Computed values

With r²SCAN, we obtain for BaLi<sub>2</sub>S<sub>4</sub>Si [#121] a formation energy from the elements of -1.6 eV/atom. Calculations on Sm3MgAlS7 [P63] with r²SCAN (remark: 4f levels left out) yield an energy above the hull (EAH) of 2 meV per atom and a theoretical density of 4.63 g/cm^3. Calculations on As<sub>2</sub>LaZn<sub>2</sub> [#164] with r²SCAN yield an ω<sub>p</sub> of 3.92 eV, a √⟨v_F²⟩ of 6.15 ×10⁵ m/s, a figure of merit ρ<sub>0λ</sub> of 20.2 ×10⁻¹⁶ Ω m², a lowest plasma frequency ω<sub>p</sub> of 1.38 eV, a largest intraband plasma frequency of 4.70 eV and an electrical resistivity times electron mean free path (ρ·λ) for transport along the best axis of 14.2 ×10⁻¹⁶ Ω m². Calculations on the 99Ru nuclear gamma resonance (NGR) spectrum of MgRu<sub>2</sub>Si [#225] with r²SCAN yield a Ru isomer shift relative to Ru metal of -0.47 mm/s and a nuclear quadrupole coupling constant of ruthenium of 0.00 mm/s. With r²SCAN, we obtain for Ag<sub>2</sub>Se<sub>4</sub>TmY [#35] (remark: 4f levels left out) an energy above the hull (EAH) of 0.0 meV per atom and a theoretical density of 6.79 g/cm^3. With r²SCAN, we obtain for Au<sub>3</sub>Y [#223] an average volume per atom of 20 A^3/atom. With r²SCAN, we obtain for HfRuAl5 [P4/mmm] a DOS at the Fermi level (SOC included) of 0.35 per eV per atom and an atomization energy per atom with SOC of 4.82 eV/atom. With r2SCAN+rVV10, we obtain for CF4 [C2/c] a slope of E<sub>g</sub> versus pressure of 253 meV/GPa, a calculated dE_g/d ln V of -2.51 eV, a calculated derivative of the smallest direct gap with respect to ln V of -2.63 eV and a bulk modulus under hydrostatic loading of 9.9 GPa. With r²SCAN, we obtain for AlCMn<sub>2</sub>Y [#63] a principal EFG component V<sub>zz</sub> at the Y site of -1.82 ×10²¹ V/m², an asymmetry parameter of the electric field gradient at Y of 0.58, a principal EFG component V<sub>zz</sub> at the Mn site of 4.52 ×10²¹ V/m², an asymmetry parameter of the electric field gradient at Mn of 0.94, a Mn quadrupolar coupling magnitude of 36.1 MHz and a highest-frequency Mn NQR line of 9.63 MHz. With r²SCAN, we obtain for TaNbCu2Al2 [Amm2] a width of the energy range where the principal components of Re ε differ in sign of 0.00 eV and an average interband ε₂ between 800 and 2500 nm of 50. Calculations on Li6CuB4O10 [P1] with r2SCAN+U yield a magnetic moment of 0.0 Bohr magnetons per atom. Calculations on Ba<sub>3</sub>MoO<sub>9</sub>Y<sub>2</sub> [#15] with r²SCAN yield an occupation n_5p per Ba atom of 5.9, a centroid of the occupied Ba 5p PDOS (E<sub>VBM</sub> = 0) of -10.71 eV, an occupation n_4d per Y atom of 1.3, a centroid of the occupied Y 4d PDOS (E<sub>VBM</sub> = 0) of -1.93 eV, an occupation n_4d per Mo atom of 3.4 and a centroid of the occupied Mo 4d PDOS (E<sub>VBM</sub> = 0) of -4.14 eV.